Simulation summary

In₂GaV₂Sb₅ in Imm2 by DFT-PBE => total magnetic moment per atom 0.40 μB/atom
CoIn₂Ni in P4/mmm by MACE-MPA-0 (machine-learned potential) (remark: without LO-TO splitting) => top zone-centre optical mode 199 cm⁻¹